First-principles data

Task: estimate the PET-OMat-S (machine-learned potential) result for Zn3MoN4 (space group I-42m, No. 121).
Answer: heat of formation -0.26 eV per atom

Q: What does HSE06 hybrid DFT give for TaTi2AlB (space group P4/mmm, No. 123)?
A: The heat of formation is -0.39 eV per atom.

Q: What does optB86b-vdW give for potassium aurate (space group C2/m, No. 12)?
A: The heat of formation is -0.95 eV per atom.

Task: estimate the GGA-PBEsol result for Ti5Ni3 (space group P4/mmm, No. 123).
Answer: heat of formation -0.32 eV per atom

Q: What does GGA-PBEsol give for KAgSe (space group P63/mmc, No. 194)?
A: The heat of formation is -0.66 eV per atom.

Task: estimate the rVV10 result for PtPdSe4 (space group P21/c).
Answer: heat of formation -0.24 eV per atom

Task: estimate the optB88-vdW result for Hf6Al3CN2 (space group C2/m, No. 12) (remark: doubtful: it includes the strain energy of another functional's geometry).
Answer: heat of formation -1.02 eV per atom

Q: What does RPA@r2SCAN give for CaCdO2 (space group R-3m, No. 166)?
A: The heat of formation is -2.27 eV per atom.

Q: What does r2SCAN+rVV10 give for Sn2Ge2S3Te (space group Pm, No. 6)?
A: The heat of formation is -0.32 eV per atom.

Q: What does DFT-LDA give for MoIr2Al (space group P4/mmm)?
A: The heat of formation is -0.63 eV per atom.

Q: What does PET-OMat-S (machine-learned potential) give for CdZn3STe3 (space group Amm2)?
A: The heat of formation is -0.52 eV per atom.

Task: estimate the TM result for Ru2Si (space group Fm-3m, No. 225).
Answer: heat of formation -0.10 eV per atom